First-principles data

Q: What does r²SCAN+rVV10 give for CsKPb2Cl6 (R3)?
A: The electron density-of-states effective mass is 2.1 m0, the Nc at room temperature is 7.8e+19 cm⁻³, the energy of the next conduction band above the lowest one is 0.01 eV, the mh* is 0.45 m0, the density of states effective mass of holes is 0.43 m0 and the NV (300 K) is 7e+18 cm⁻³.

Q: What does r2SCAN give for LaRu₂Zn₃ (P6/mmm)?
A: The occupation n_5d per La atom is 2.4, the centre of gravity of the occupied La 5d states with respect to the Fermi energy is -2.64 eV, the occupation n_4f per La atom is 0.2, the centre of gravity of the occupied La 4f states with respect to the Fermi energy is -1.69 eV, the occupation n_4d per Ru atom is 7.7 and the centre of gravity of the occupied Ru 4d states with respect to the Fermi energy is -1.91 eV.